PET-MAD-S 1.6 (machine-learned potential) run on Ni4SiGe3 [Pm], -1% biaxial strain in the (001) plane finished: average volume per atom = 12.9 A^3/atom